Computed values

tetragonal InZn₂AgS₄ (I-4, #82), temperature: 900, bands: hse06, carriers: holes, doping: 19 / AMSET without the carriers' screening of phonons (r2SCAN's bands fitted to HSE06's, with spin-orbit coupling) / S (AMSET, p = 10¹⁹ cm⁻³, T = 900 K) 556 uV/K / maximum p-type power factor at 900 K from AMSET 14.2 μW/(cm K²) / maximum p-type power factor along the best axis at 900 K from AMSET 15.0 μW/(cm K²) / thermoelectric power factor (PF) anisotropy ratio, best/worst axis, with hole doping optimized for the best axis (AMSET, T = 900 K) 1.2 / dimensionless figure of merit at 900 K, optimized over hole concentration, for an assumed phonon thermal conductivity 0.87
3R-molybdenum(IV) telluride, temperature: 900, bands: hse06, carriers: holes, doping: 19 / AMSET without the carriers' screening of phonons (r2SCAN's bands fitted to HSE06's, with spin-orbit coupling) / S (AMSET, p = 10¹⁹ cm⁻³, T = 900 K) 527 uV/K / maximum p-type power factor at 900 K from AMSET 55.4 μW/(cm K²) / maximum p-type power factor along the best axis at 900 K from AMSET 80.5 μW/(cm K²) / thermoelectric power factor (PF) anisotropy ratio, best/worst axis, with hole doping optimized for the best axis (AMSET, T = 900 K) 14.2 / dimensionless figure of merit at 900 K, optimized over hole concentration, for an assumed phonon thermal conductivity 2.14